{"formula": "Ba4Ti11O26", "sg": "P1", "xc": "r2SCAN meta-GGA", "average Ba Bader charge [e]": 1.65, "average Ti Bader charge [e]": 2.31, "average O Bader charge [e]": -1.23}
{"formula": "CuZnGe2O6", "sg": "C2/c", "xc": "r2SCAN+U", "average Cu Bader charge [e]": 1.31, "average Zn Bader charge [e]": 1.40, "average Ge Bader charge [e]": 2.46, "average O Bader charge [e]": -1.27}
{"formula": "MgAgGa4", "sg": "F-43m", "xc": "r2SCAN meta-GGA", "average Mg Bader charge [e]": 1.54, "average Ag Bader charge [e]": -0.17, "average Ga Bader charge [e]": -0.34}
{"formula": "DyHoO2Te", "sg": "P21/m", "xc": "r2SCAN meta-GGA", "average Dy Bader charge [e]": 2.08, "average Ho Bader charge [e]": 2.08, "average O Bader charge [e]": -1.41, "average Te Bader charge [e]": -1.33}
{"formula": "CaPt2SnSb", "sg": "P21/m", "xc": "r2SCAN meta-GGA", "average Ca Bader charge [e]": 1.47, "average Pt Bader charge [e]": -1.20, "average Sn Bader charge [e]": 0.55, "average Sb Bader charge [e]": 0.37}
{"formula": "Pb2Ac2O7", "sg": "Fd-3m", "xc": "r2SCAN meta-GGA", "average Pb Bader charge [e]": 2.12, "average Ac Bader charge [e]": 2.30, "average O Bader charge [e]": -1.26}
{"formula": "Pd3SnSb", "sg": "Cm", "xc": "r2SCAN meta-GGA", "average Pd Bader charge [e]": -0.39, "average Sn Bader charge [e]": 0.76, "average Sb Bader charge [e]": 0.41}
{"formula": "Y6PdBi2", "sg": "P-62m", "xc": "r2SCAN+rVV10", "average Y Bader charge [e]": 1.24, "average Pd Bader charge [e]": -3.15, "average Bi Bader charge [e]": -2.15}
{"formula": "Zr6FeSe2", "sg": "Pnnm", "xc": "r2SCAN meta-GGA", "average Zr Bader charge [e]": 0.84, "average Fe Bader charge [e]": -1.99, "average Se Bader charge [e]": -1.53}
{"formula": "Mg2Ni7", "sg": "C2/m", "xc": "r2SCAN meta-GGA", "average Mg Bader charge [e]": 1.61, "average Ni Bader charge [e]": -0.46}
{"formula": "LaGe2", "sg": "Cmmm", "xc": "r2SCAN meta-GGA", "average La Bader charge [e]": 1.47, "average Ge Bader charge [e]": -0.73}
{"formula": "MgSe2", "sg": "R-3m", "xc": "r2SCAN meta-GGA", "average Mg Bader charge [e]": 1.67, "average Se Bader charge [e]": -0.83}
{"formula": "La2Ir3AuSb4", "sg": "P-4m2", "xc": "r2SCAN meta-GGA", "average La Bader charge [e]": 1.62, "average Ir Bader charge [e]": -1.21, "average Au Bader charge [e]": -0.73, "average Sb Bader charge [e]": 0.28}
{"formula": "Na3In3CrO8", "sg": "R-3m", "xc": "r2SCAN+U", "average Na Bader charge [e]": 0.87, "average In Bader charge [e]": 1.90, "average Cr Bader charge [e]": 2.07, "average O Bader charge [e]": -1.30}
{"formula": "V2O(BO3)", "sg": "P21/c", "xc": "r2SCAN+U", "average V Bader charge [e]": 1.77, "average B Bader charge [e]": 2.42, "average O Bader charge [e]": -1.49}
{"formula": "MnPdRuO6", "sg": "C2/c", "xc": "r2SCAN+U", "average Mn Bader charge [e]": 1.91, "average Pd Bader charge [e]": 1.53, "average Ru Bader charge [e]": 2.11, "average O Bader charge [e]": -0.93}